1. C2GePb2Si (P3m1, trigonal): DFT (LDA) V/N 18.0 Å³ per atom
2. Pb4Si3Sn (Amm2, orthorhombic): DFT-HSE06 formation energy 0.39 eV atom⁻¹